First-principles data

## Ge₃Zr₂(011) surface (space group #59)
r2SCAN meta-GGA results
workfunction: 4.26 eV